| crystal | case | functional | remark | ΔG(lower → upper point) at T = 25 °C using the barrier-determining pair from ωB97M-V [kJ mol⁻¹] |
|---|---|---|---|---|
| the aqueous cleavage of the Ge-H bond of GeH2(SiH3)-H (a cluster model of SiGe) by NH2O⁻ | 3 further explicit waters, etchant at 1 mol/L, associative path | B3LYP-D4/C-PCM | this method missed its lab check; ωB97M-V's barriers for Ge and SiGe are far above those from measured etch rates | 125.2 |
| aqueous-phase hydrolysis of the Si-O linkage by H₃O⁺ in the Si(CH₃)(OH)₂-OSiH₃ cluster representing a low-κ organosilicate dielectric | etchant 1 mol dm⁻³, 1 additional explicit solvent water, associative mechanism | B3LYP-D4/C-PCM | this method missed its lab check; with so few waters the barrier may be far off | 89.6 |
| Si–Si oxidation in Si(OH)₃–SiH₂F (Si cluster model) by CH3COOOH(aq) | multistep oxidation in 1 M etchant with 3 extra explicit solvent waters | B3LYP-D4/C-PCM | this method missed its lab check; a lower path may exist | 44.3 |
| the aqueous cleavage of the Zr-N bond of ZrF3-NH2 (a cluster model of the oxidised surface of a nitride of Zr) by HF2⁻ | 3 further explicit waters, etchant at 1 mol/L, a path on which the metal first binds the new group | B3LYP-D4/C-PCM | this method missed its lab check; the metal has fewer neighbors than in many solids, so may react far more easily than its film; the metal may hold too few waters; ωB97M-V's barriers on metals are below measured ones | 46.9 |
| hydrolytic cleavage by H₃O⁺(aq) of the Si–O bond in SiH₃-OH | 3 additional explicit water molecules, 1 M etchant, associative mechanism | B3LYP-D4/C-PCM | this method missed its lab check; probably too high, as the hydronium must stay beside the bond | 48.3 |
| Ti-O bond-breaking step in the wet etch of TiF₃-OSi(OH)₃ (cluster model of Ti silicate) by aqueous H₂O₂ (O-O bond retained) | plus 3 explicit H2O, etchant conc. 1 M, route beginning with attachment of the incoming group to the metal | B3LYP-D4/C-PCM | this method missed its lab check; the metal has fewer neighbors than in many solids, so may react far more easily than its film; the metal may hold too few waters; ωB97M-V's barriers on metals are below measured ones; forms with a further bridge, which can be much lower, were left out | 12.8 |
| cleavage of the Si-N bond in Si(OH)F₂-NHSiH₃ (Si3N4 cluster model) by aqueous HF in the presence of HCl | with 3 extra water molecules treated explicitly, 1 mol L⁻¹ preassembled etchant, via an associative pathway | B3LYP-D4/C-PCM | this method missed its lab check; ωB97M-V's Si-N barriers are far below those from measured etch rates | 46.1 |
| Si(OSiH₃)(SiH₃)₂-SiH₃ + OH⁻ reaction in water (Si-Si cleavage, cluster model of Si under native SiO_x) | 3 additional explicit water molecules, 1 M etchant, associative mechanism | B3LYP-D4/C-PCM | this method missed its lab check | 41.4 |
| Ga–O bond cleavage by HF in the gallium silicate cluster model Ga(OH)₂(H₂O)-OSi(OH)₃ in aqueous solution | plus 3 explicit H2O, etchant conc. 1 M, route beginning with attachment of the incoming group to the metal | B3LYP-D4/C-PCM | this method missed its lab check; the metal has fewer neighbors than in many solids, so may react far more easily than its film; the metal may hold too few waters; ωB97M-V's barriers on metals are below measured ones; forms with a further bridge, which can be much lower, were left out | 39.5 |
| Ti-O bond breaking by HCl(aq) in TiO₂ modeled as a Ti(OH)₂F-OTi(OH)₃ cluster | reactants plus 3 explicit H2O, preformed etchant complex conc. 1 M, incoming group attaches to the metal first | B3LYP-D4/C-PCM | this method missed its lab check; a lower path may exist; the metal has fewer neighbors than in many solids, so may react far more easily than its film; the metal may hold too few waters; ωB97M-V's barriers on metals are below measured ones; forms with a further bridge, which can be much lower, were left out | 47.7 |
| the aqueous cleavage of the Si-Br bond of Si(SiH3)3-Br (a cluster model of silicon after a halogen's etch) by HF2⁻ | no further explicit waters, etchant at 1 mol/L, associative path | B3LYP-D4/C-PCM | this method missed its lab check; rough, as its top isn't a saddle; with so few waters the barrier may be far off | 32.7 |
| aqueous Si-Si bond cleavage of SiH₂-Si by water with H₃PO₄ assisting, ten-atom silicon cage capped with H, edge site, as on the (100) face (cluster model) | direct reaction in 1 M etchant without forming an adduct, 3 extra explicit solvent waters | B3LYP-D4/C-PCM | this method missed its lab check | 152.5 |
| OH⁻ attack, with N(CH₃)₄⁺, on the Si-Si bond of SiF-Si in water, at a corner site of a ten-atom Si cluster capped with H that models a Si(111) surface | with 3 extra water molecules treated explicitly, 1 mol L⁻¹ preassembled etchant, via an associative pathway | B3LYP-D4/C-PCM | this method missed its lab check | 52.0 |
| aqueous oxidation of the Ge-Ge bond of Ge(OH)2-Ge on an edge of a ten-atom cage cut from germanium and capped with H, as on a (100) face (a cluster model of germanium) by HO2⁻ | multistep oxidation in 1 M etchant with 3 extra explicit solvent waters | B3LYP-D4/C-PCM | this method missed its lab check; ωB97M-V's barriers for Ge and SiGe are far above those from measured etch rates | 58.5 |
| the aqueous cleavage of the Si-O bond of Si(OH)3-OB(OH)3⁻ (a cluster model of borosilicate glass) by F⁻ with NH4⁺ | 3 further explicit waters, etchant at 1 mol/L, its parts already together, associative path | B3LYP-D4/C-PCM | this method missed its lab check | 55.6 |
| oxidation of the Si-Si bond in the SiGe cluster model Si(OH)₃-Si(GeH₃)₃ by aqueous H₂O₂ | multistep oxidation in 1 M etchant with 3 extra explicit solvent waters | B3LYP-D4/C-PCM | this method missed its lab check | 87.6 |
| the aqueous cleavage of the Si-N bond of SiF3-NHSi(NH2)3 (a cluster model of silicon nitride) by OH⁻ | 3 further explicit waters, etchant at 1 mol/L, associative path | B3LYP-D4/C-PCM | this method missed its lab check; ωB97M-V's Si-N barriers are far below those from measured etch rates | 61.3 |
| aqueous reaction Zn(OH)(H₂O)₂-OGa(OH)₂(H₂O) + HCl (Zn-O scission, cluster model of In, Ga, Zn or Sn oxide, e.g. IGZO, ITO) | reactants plus 3 explicit H2O, preformed etchant complex conc. 1 M, incoming group attaches to the metal first | B3LYP-D4/C-PCM | this method missed its lab check; the metal has fewer neighbors than in many solids, so may react far more easily than its film; the metal may hold too few waters; ωB97M-V's barriers on metals are below measured ones; forms with a further bridge, which can be much lower, were left out | 17.1 |
| acetic-acid-assisted wet-etch step in which water cleaves the Si-O bond of SiF₃-OSi(OH)₃, a cluster representing SiO₂ | 3 additional explicit water molecules, 1 M etchant, associative mechanism | B3LYP-D4/C-PCM | this method missed its lab check; a lower path may exist | 33.3 |
| the aqueous cleavage of the Ta-O bond of TaO(OH)2-OTaO(OH)2 (a cluster model of Ta2O5) by F⁻ | 4 further explicit waters, etchant at 1 mol/L, a path on which the metal first binds the new group | B3LYP-D4/C-PCM | this method missed its lab check; the metal has fewer neighbors than in many solids, so may react far more easily than its film; the metal may hold too few waters; ωB97M-V's barriers on metals are below measured ones; forms with a further bridge, which can be much lower, were left out | 55.4 |
| aqueous cleavage of the Si-H bond of SiH-H on an edge of a ten-atom cage cut from silicon and capped with H, as on a (100) face (a cluster model of silicon) by F⁻ with NH4⁺ | microsolvated by 3 additional H2O, c(preassociated etchant) = 1 mol/L, direct path without an adduct | B3LYP-D4/C-PCM | this method missed its lab check; a lower path may exist | 112.6 |
| aqueous oxidation of the Ge-Ge bond of Ge(OGeH3)3-GeH3 (a cluster model of germanium under its native oxide) by peracetic acid | multistep oxidation in 1 M etchant with 3 extra explicit solvent waters | B3LYP-D4/C-PCM | this method missed its lab check; B3LYP-D4 and ωB97M-V disagree, so the saddle may be misplaced; ωB97M-V's barriers for Ge and SiGe are far above those from measured etch rates | 75.4 |
| Ge cluster model Ge(GeH₃)₃-GeH₃ undergoing Ge-Ge oxidation by ClO⁻ in water | 3 extra explicit waters, c(etchant) = 1 mol/L, oxidation in one step | B3LYP-D4/C-PCM | this method missed its lab check; only the oxidant's O transfer was searched, and its Cl transfer may be much faster; ωB97M-V's barriers for Ge and SiGe are far above those from measured etch rates | 99.9 |
| oxalic acid cleavage of the Mo-O bond in MoO₂(OH)-OMoO₂OH, a cluster model of MoO₃, in aqueous solution | plus 3 explicit H2O, etchant conc. 1 M, route beginning with attachment of the incoming group to the metal | B3LYP-D4/C-PCM | this method missed its lab check; rough, as its top isn't a saddle; the metal has fewer neighbors than in many solids, so may react far more easily than its film; the metal may hold too few waters; ωB97M-V's barriers on metals are below measured ones; forms with a further bridge, which can be much lower, were left out | 40.2 |
| the aqueous cleavage of the Ge-H bond of GeH2(GeH3)-H (a cluster model of germanium) by HF2⁻ with NH4⁺ | 3 further explicit waters, etchant at 1 mol/L, its parts already together, direct path with no adduct | B3LYP-D4/C-PCM | this method missed its lab check; ωB97M-V's barriers for Ge and SiGe are far above those from measured etch rates | 131.3 |
| Si-O bond breaking by HF(aq) in SiO₂ modeled as a Si(OH)₃-OSi(OH)₂F cluster | 3 additional explicit water molecules, 1 M etchant, associative mechanism | B3LYP-D4/C-PCM | this method missed its lab check | 47.9 |
| aqueous-phase reaction of OH⁻/N(CH₃)₄⁺ with the low-k OSG model cluster Si(CH₃)₂(OH)–OSi(OH)₃ that breaks the Si–O bond | with 3 extra water molecules treated explicitly, 1 mol L⁻¹ preassembled etchant, via an associative pathway | B3LYP-D4/C-PCM | this method missed its lab check | 102.1 |
| Si–Ge bond oxidation in Si(OH)₃-Ge(SiH₃)₃ (SiGe model cluster) by aqueous HO₂⁻ | multistep oxidation in 1 M etchant with 3 extra explicit solvent waters | B3LYP-D4/C-PCM | this method missed its lab check; another path, with a much lower barrier, may be taken instead; ωB97M-V's barriers for Ge and SiGe are far above those from measured etch rates | 31.5 |
| HO₂⁻-driven aqueous oxidation of Si-H in the SiH₂(NH₂)-H model cluster of hydrogen-rich nitride or polysilazane | multistep oxidation in 1 M etchant with 3 extra explicit solvent waters | B3LYP-D4/C-PCM | this method missed its lab check; probably overstates the barrier, as another protonated group would leave first | 73.3 |
| the aqueous cleavage of the Si-N bond of Si(NH2)F2-NHSiH3 (a cluster model of silicon nitride) by water (helped by NH3) | 3 further explicit waters, etchant at 1 mol/L, associative path | B3LYP-D4/C-PCM | this method missed its lab check; ωB97M-V's Si-N barriers are far below those from measured etch rates | 43.2 |
| Si-O bond breaking by acid hydrolysis (H₃O⁺, aqueous) in the Si(OH)₂F-OSi(OH)₃ cluster model of SiO₂ | 4 additional explicit water molecules, 1 M etchant, associative mechanism | B3LYP-D4/C-PCM | this method missed its lab check; probably too high, as the hydronium must stay beside the bond | 60.7 |
| F⁻-induced Si–C bond rupture in Si(OH)₃-CH₂Si(OH)₃ (a molecular model of SiC or SiCO) in aqueous media | 3 additional explicit water molecules, 1 M etchant, associative mechanism | B3LYP-D4/C-PCM | this method missed its lab check | 136.0 |